First-principles data

Formula & Case & Method & Remark & Result \\
\hline
an adlayer of tmeda on Al/Co-terminated CoAl(110) & 0.91 nm² cell, tmeda: tetramethylethylenediamine & optB88-vdW//rev-vdW-DF2 & not checked against measurements & mean adsorption energy per adsorbate (negative if bound) (1.1 per nm²) -1.39 eV; mean adsorption energy per adsorbate (negative if bound) (2.2 per nm²) -1.16 eV \\
bcc Mo(110) / CrB-type ZrAl(001) junction & bottom-to-top order, 14:5 surface-cell match, maximum strain 2.1%, 7° twist between close-packed rows of successive crystals & PBEsol + Landauer transport & the same calculation in r2SCAN missed its lab check on sharp joins of pure metals; an idealized interface; a lower structure may exist & specific resistance 2.22 fΩ m²; mean electron reflection probability (incident from the lower Mo) 78.3 %; mean electron reflection probability (incident from the upper ZrAl) 40.7 %; Landauer conductance per area 0.2682 ×10¹⁵ S/m² \\